First-principles data

Ir3Ta2Ti [Cmmm, no. 65]; r2SCAN meta-GGA; colour CIELAB (L*): 77; colour CIELAB (a*): -1; colour CIELAB (b*): -5; colour CIELAB (C*): 5
NiSbTi2 [P21/m, no. 11]; r2SCAN meta-GGA; absorption of a small sphere in water (400 to 700 nm): 13 μm²/μm³; absorption of a small sphere in water (700 to 1350 nm): 5.4 μm²/μm³